Simulation summary

According to DFT-HSE06, the (010) surface of NdTiO3 (Pnma) (ending in half a plane of NdO over O, from the bulk band edges) (remark: 4f levels left out) has an ionization energy of 2.75 eV.
At the DFT-HSE06 level, the (0 0 1) face of TlKBr4 (Pnna) (terminated by 2 Br over TlBr2, from the bulk band edges) shows an ionization energy of 7.81 eV.
According to DFT-HSE06, the (1 0 0) face of As2S5 (Fdd2) (terminated by S (out of AsS) over As (out of AsS) and S, from the bulk band edges) has an ionization energy of 6.45 eV.
At the DFT-r2SCAN level, the (1 0 0) face of Mo3FeS4 (P-1) (terminated by Fe over S, from the bulk band edges) shows an ionization energy of 4.94 eV.
According to DFT-HSE06, the (2 1 0) face of rock-salt BaO (Fm-3m) (terminated by BaO over BaO, from the bulk band edges) has an ionization energy of 3.71 eV. As measured, BaO (Fm-3m) has an ionisation energy of 5 eV (photoemission threshold).
At the DFT-HSE06 level, the (0 0 1) face of Ni2BaS4 (P2_1/m) (terminated by BaS over BaS, from the bulk band edges) shows an ionization energy of 5.11 eV.
At the DFT-HSE06 level, the (0 0 1) face of In3TlS5 (C2/m) (terminated by a half layer of In over S, from the bulk band edges) shows an ionization energy of 6.18 eV.
According to DFT-HSE06, the (0 0 1) face of FeSrF5 (P2_1/c) (terminated by F over F and F, from the bulk band edges) has an ionization energy of 9.65 eV.
At the DFT-HSE06 level, the (1 0 0) face of WSn3O6 (C2/c) (terminated by 0.5 Sn (out of Sn2O) over a half layer of O, a half layer of O, O, Sn1.5O (out of Sn2O) and SnW, from the bulk band edges) shows an ionization energy of 5.77 eV.
According to DFT-HSE06, the (1 1 0) face of B2AsP (P-4m2) (terminated by a half layer of B over AsP, from the bulk band edges) has an ionization energy of 4.99 eV.
According to DFT-HSE06, the (0 0 1) face of pentahydroborite (CaB2O(OH)6·2H2O) (terminated by H over OH, from the bulk band edges) has an ionization energy of 7.23 eV.
According to DFT-HSE06, the (1 1 0) face of anti-Ruddlesden-Popper Sr4P2O (I4/mmm) (terminated by a half layer of Sr over Sr2P2O, from the bulk band edges) has an ionization energy of 2.35 eV.
According to DFT-HSE06, the (1 0 -1) face of V9Sc7O24 (P1) (terminated by Sc over Sc2O5, from the bulk band edges) has an ionization energy of 4.38 eV.
At the r2SCAN+rVV10 level, the (11-1) surface of Cu2InGaTe2Se2 (C2) (ending in Se over In, from the bulk band edges) shows an ionization energy of 5.09 eV.
At the DFT-HSE06 level, the (10-10) face of Mg5Te4Se (P3m1) (terminated by Mg5Te3Se2 over Mg5Te5, from the bulk band edges) shows an ionization energy of 6.14 eV.
According to r2SCAN+U+rVV10, the (11-20) face of NiCsBr3 (P6_3/mmc) (terminated by a half layer of CsNiBr over Br, from the bulk band edges) has an ionization energy of 5.87 eV.